Calculated properties

NbB$_{2}$ (niobium diboride) (space group P6/mmm), Be substitutional on B (BeB) by r²SCAN -> net Bader charge of beryllium 1.42 e, μ(Be) 0 Bohr magnetons, relaxation volume ΔV$_{rel}$ 2.2 Å3, shortest beryllium-boron distance 1.86 Å